Computed values

formula, symmetry, functional, result
TlSrScBr6, "P-31c, #163", r2SCAN+rVV10, formation energy -1.85 eV per atom
SrSc(BO3)2, R-3, DFT-r2SCAN, Re ε_r at 633 nm wavelength 1.6; imaginary dielectric function ε_2(633 nm) 0.92
LaNb2Ga4, "I4/mmm, #139", DFT-r2SCAN, magnitude of e²qQ/h at the Nb site 62.8 MHz; highest NQR transition frequency for Nb 10.5 MHz; Ga-site V_zz -7.39 ×10²¹ V/m²; EFG asymmetry parameter η at the Ga site 0.12; magnitude of e²qQ/h at the Ga site 30.6 MHz; highest NQR transition frequency for Ga 15.3 MHz
Cs3Sb2I9, P63/mmc, r2SCAN+rVV10, basal-plane hole effective mass 1.5 m₀; hole effective mass along [001] 1.3 m₀
Zr10Si7, "P-31m, #162", DFT-r2SCAN, "free-carrier plasma frequency 2.47 eV; root-mean-square Fermi velocity 3.22 ×10⁵ m/s; λ × ρ_0 27.6 ×10⁻¹⁶ Ω m²; ħω_p,min 1.78 eV; ħω_p (max) 3.45 eV; product of resistivity and electron mean free path along the most favourable axis 15.3 ×10⁻¹⁶ Ω m²"
Sr2Ca3P4, "P21/c, #14", DFT-r2SCAN, electron band mass 0.98 m₀
MgFeGe2O6, "P21/c, #14", r2SCAN+U, hole effective mass along [001] 16 m₀
Ba4ScU3O12, "C2/m, #12", r2SCAN+U, minimum uranium–oxygen bond distance d_min 2.13 angstrom; minimum scandium–oxygen bond distance d_min 2.14 angstrom; minimum barium–oxygen bond distance d_min 2.67 angstrom